Calculated properties

[transition-state theory on HSE06-D3(BJ)//r²SCAN+rVV10] α-cristobalite SiO2(101) with 4.9 single silanols per nm², reaction O-InMe2* + H2O → O-InMe(OH)* + CH4 (co-reactant's ligand exchange; following O-H* + InMe3 → O-InMe2* + CH4; the grafted In is bonded to one O and one OH of the surface), 1.63 nm² cell (remark: r2SCAN+rVV10 missed its lab check on barriers): log10 of the rate constant of crossing the barrier in s⁻¹ (from the adsorbed state, 300 °C) = 3.2, log10 of the rate constant of crossing the barrier in s⁻¹ (from the adsorbed state, 400 °C) = 4.8
[transition-state theory on r²SCAN+rVV10] clean Si(001)-2×1, strained by +1.5% in its plane, reaction Ge (adatom) + Si (top layer) → Ge (top layer) + Si (adatom) (an adatom's exchange into the top layer), 2.44 nm² cell (remark: not checked against measurements; a bare dimer is flat rather than buckled in some state; a spin crossing wasn't calculated; its electronic state is in doubt; on this stretched face a flat dimer may be lower): log10 of the rate constant of crossing the barrier in s⁻¹ (from an intermediate, 400 °C) = 2.9, log10 of the rate constant of crossing the barrier in s⁻¹ (from an intermediate, 600 °C) = 5.2, log10 of the rate constant of crossing the barrier in s⁻¹ (from an intermediate, 800 °C) = 6.7, log10 of the rate constant of crossing the barrier in s⁻¹ (from an intermediate, 1000 °C) = 7.7
[transition-state theory on HSE06-D3(BJ)//r²SCAN+rVV10 with a CCSD(T) cluster correction] H-covered Si(110) surface, apart from the reacting sites, reaction SiH3CH3(g) → SiH2CH3* + H* (dissociative adsorption) at two bonded surface atoms (bare Si and bare Si), slab model with a 1.25 nm² lateral cell (remark: r2SCAN+rVV10 missed its lab check on barriers): log10 of the rate constant of crossing the barrier in s⁻¹ (from the adsorbed state, 800 °C) = 10.0, log10 of the rate constant of crossing the barrier in s⁻¹ (from the adsorbed state, 1000 °C) = 10.4
[transition-state theory on RPBE//r²SCAN+rVV10] otherwise H-covered Si0.25Ge0.75(001)-2×1, reaction Cl* + H* → HCl(g) (recombinative desorption) at the two atoms of one dimer (Si-Cl and Si-H), 2.51 nm² cell (remark: r2SCAN+rVV10 missed its lab check on barriers; one random arrangement of the alloy; the products lie above the transition state): log10 of the rate constant of crossing the barrier in s⁻¹ (300 °C) = -6.9, log10 of the rate constant of crossing the barrier in s⁻¹ (400 °C) = -3.8, log10 of the rate constant of crossing the barrier in s⁻¹ (500 °C) = -1.5